Computed values

1. bare W-terminated (0001) WC, tetrakis(dimethylamido)hafnium adsorbed on a full inhibitor layer of (dimethylamino)trimethylsilane (bound by SiMe3(NMe2) → SiC4H12N* + CH3*; 1.1 per nm²), 0.88 nm² periodic slab model: r²SCAN+rVV10 minimum interatomic distance between H of the adsorbed molecule and W of the substrate surface 2.49 angstrom, Δz of the precursor's Hf from the undisturbed layer's top heavy atom, positive above it 2.6 angstrom, q_Bader of the adsorbed molecule -0.04 e